Simulation summary

regular-density glassy SiO2 (structure created by bond switching), one Ne atom, closest guest–host pair Ne···O at 2.59 Å, in one cell's bottleneck centred 2.52 Å from the nearest atom of the glass without the guest
functional: PBE0-D3(BJ) on r²SCAN+rVV10 geometries
remark: the same calculation in r2SCAN+rVV10 missed its lab check on average over such films; the glass is a bond-switching model
ETS − E_gas for permeation (TS: highest point of the easiest path through the glass, gas: free-gas reference state): 0.07 eV
diffusion barrier (highest point on the lowest-barrier path through the glass, relative to the lowest-energy site): 0.17 eV